KFe2As2 (I4/mmm, tetragonal)
functional: DFT (r2SCAN)
density: 4.62 g/cm³
energy above competing phases: -83 meV/atom
cohesive energy: 3.58 eV/atom

KOH (P4/nmm, tetragonal)
functional: DFT (r2SCAN)
density: 2.30 g/cm³
energy above competing phases: 40 meV/atom
cohesive energy: 3.41 eV/atom
experimental value: KOH (P21/m): cohesive energy = 980.82 kJ/mol, or 3.3885 eV per atom (enthalpy of atomisation at 298 K); KOH (α, P21/m): density = 2.12 g/cm³ (298 K)

KFe2S2 (I4/mmm, tetragonal)
functional: DFT (r2SCAN)
density: 3.70 g/cm³
energy above competing phases: 25 meV/atom
cohesive energy: 4.04 eV/atom

Cs2Sn5S11 (P1, triclinic), nonmagnetic calculation
functional: DFT (r2SCAN)
density: 3.66 g/cm³
cohesive energy: 3.45 eV/atom

CdCrO3 (Pnma, orthorhombic)
functional: r2SCAN+U
density: 6.80 g/cm³

CsUOCl4 (P4/mcc)
functional: DFT (r2SCAN)
density: 3.86 g/cm³
energy above competing phases: -23 meV/atom
cohesive energy: 4.48 eV/atom

LaNi8 (R3m)
functional: DFT (r2SCAN)
density: 8.43 g/cm³
energy above competing phases: 82 meV/atom
cohesive energy: 4.65 eV/atom
states at Fermi level: 0.92 per eV per atom

ThTiAsH (P4/nmm)
functional: DFT-PBEsol
density: 8.82 g/cm³
states at Fermi level: 0.56 per eV per atom